Calculated properties

unsupported 6-cation-layer (100) slab cleaved from ferroelectric o-HfO$_{2}$ (Pca21), polar axis c, 1×2 cell, bare, doped with 2 N for O and 1 O vacancy per 51 Å² cell, dopants in the second cation layer
functional: one-shot HSE06 on r2SCAN+rVV10 orbitals and geometries
remark: not checked against measurements; the k-mesh can miss a band edge
ionization energy of the surface near the dopants: 8.08 eV
E$_{vac}$ − E$_{VBM}$ at the far surface: 7.83 eV
electron affinity χ on the dopant side: 3.13 eV
electron affinity (EA) at the face farther from the dopants: 2.88 eV
calculated band gap (counting any surface states): 4.95 eV